Computed values

With revPBE+D3(BJ), we obtain for Cl substituting for O (site 1 of 3) in ZnSe2O5 (Pbcn) (1 in 20) a calculated widest gap near the Fermi level of 1.924 eV and a calculated gap between filled and empty levels of 0.000 eV.

Calculations on the (001) surface of C49 TiSi2 (Cmcm) (7.1 Å film) with r2SCAN meta-GGA yield a mean distance to the nearest neighbour of 2.451 Å, a distance between the film's outermost nuclei of 5.561 Å and a shortest distance between two atoms of 2.353 Å.

With r2SCAN+D3(BJ), we obtain for a free-standing 2D crystal of Cd2SbPS6 (remark: doubtful) an electron affinity of 4.5 eV.

Calculations on a neutral missing Ru atom in rutile RuO2 (24-atom supercell) with GGA-PBEsol yield a density of states within about 0.4 eV of the Fermi level of 0.537 states/eV per atom.